compound	case	method	remark	result
amorphous SiO2 with 4.1 OH groups/nm²	surface O atom (bonded to Si, and to B of the adsorbate; 2.3 Å below the adsorbate-free surface's top heavy atom) beside reacted BF3 (split into BF2 (on O) and F (on Si)), surface concentration Γ = 0.69 nm⁻²	r2SCAN ΔSCF on r2SCAN+rVV10 geometries	its lab check passed, but had no case like this; one small patch, and a learned potential made the glass; the surface is metastable, as it has a lower form; other products may be lower	BE(O 1s) relative to E_vac of the surface prior to adsorption (single-line experimental calibration) 538.72 eV; oxygen 1s core-electron binding energy shift (ΔCEBE) from the same level in the substrate 0.51 eV; initial-state part of BE(O 1s) − BE(substrate O 1s) 0.21 eV; ΔBE_final(O 1s) vs. substrate peak 0.30 eV
bare AlN(10-10) surface	surface Al atom (bonded to 3 N, and to C of the adsorbate; 0.1 Å above the adsorbate-free surface's top heavy atom) beside reacted CF2 (split into CF (on Al and N) and F (on Al)), surface concentration Γ = 1.08 nm⁻²	PBEsol ΔSCF on r2SCAN+rVV10 geometries	its lab check passed, but had no case like this; its calibration, in a metal, may not carry over; other products may be lower	BE(Al 2p3/2) relative to E_vac of the surface prior to adsorption (single-line experimental calibration) 78.31 eV
CH on CO-precovered Ru(0001) (3.9 CO/nm²)	supercell area of 1.02 nm²	optB88-vdW//rev-vdW-DF2	the same calculation in rev-vdW-DF2 missed its lab check on clean surfaces	E_form using CH4 gas and H2 gas as references 0.60 eV; ΔΔE_ads vs. clean surface (positive = weaker binding) 0.11 eV
isolated neutral O–P atom pair	lowest electronic state found, relative to the separated-atom limit	scalar-relativistic CCSD(T)	not checked against measurements	pair interaction energy at an interatomic distance of 0.8 Å 68.33 eV; pair interaction energy at an interatomic distance of 0.9 Å 34.51 eV; pair interaction energy at an interatomic distance of 1 Å 15.00 eV; pair interaction energy at an interatomic distance of 1.1 Å 4.116 eV; pair interaction energy at an interatomic distance of 1.2 Å -1.707 eV; pair interaction energy at an interatomic distance of 1.3 Å -4.577 eV
C substituting for Si at the (101) twin boundary in C54 TiSi2	1.24 solute atoms per nm², with a the shortest axis and c the longest	r²SCAN	-	nearest-neighbour C–Si spacing (minimum) 1.86 Å; nearest-neighbour C–Ti spacing (minimum) 2.05 Å; C solute Bader net charge -2.30 e; Δδn (normal expansion, relative to clean GB) 0.02 Å
CHCC* fragmentation step giving CH* + C2* on an W(110) slab	-	non-spin-polarized r2SCAN+rVV10//rev-vdW-DF2	the same calculation in rev-vdW-DF2 missed its lab check; these minima needn't be the lowest	ETS − E_min, with min the local minimum just before the transition state 0.337 eV; Ea,rev from the local minimum directly following the TS 1.132 eV
AB-type thermal ALD of Rh on Rh(111) (A = [RhCl(CO)2]2, B = CH3CH(CH3)OH)	doses: 10 Pa for 2 s then 100 Pa for 10 s, with 5 s purges	a mean-field microkinetic model on RPBE//rev-vdW-DF2 (worse than guessing on published processes)	this model missed its lab check; the model has no sink for the precursor's carbon, so any that stays limits growth; unlimited, CVD-like growth from an endless supply of gas	net areal density of Rh atoms added per cycle at 200 °C 10 atoms/nm²; net areal density of Rh atoms added per cycle at 300 °C 880 atoms/nm²; net areal density of Rh atoms added per cycle at 400 °C 2700 atoms/nm²
In-Ga-Zn oxide (amorphous, 3:1:2 metal atomic ratio)	O atom (bonded to 3 In and 1 Zn; 3.48 Å from the defect) at interstitial H (charge -1; as a hydroxyl; nearest metals Ga at 2.3 Å, In at 2.7 Å, In at 2.7 Å, Zn at 3.1 Å and In at 3.2 Å)	LAK on r2SCAN geometries	such values missed their lab check; a learned potential made the glass; metals trap two of the electrons, and in HSE06 such forms are almost never as stable as charge +1; includes a lasting rearrangement of the glass; the sign means little, as η is near 1	NQCC C_Q for ¹⁷O 2.07 MHz